[r2SCAN+D3(BJ)-ATM] RhIrTi2 (Cmcm) (remark: doubtful: it includes the strain energy of another functional's geometry): energy of formation = -0.9 eV/atom